Calculated properties

Formula  Space group  Case  Theory  Seebeck coefficient at 600 K (doping 1e+18 per cm³) [μV/K]  Seebeck coefficient at 600 K (doping 1e+19 per cm³) [μV/K]  Seebeck coefficient at 600 K (doping 1e+20 per cm³) [μV/K]
Bi5CuS8  C2  electrons  HSE06 + spin-orbit coupling  -210  -241  -85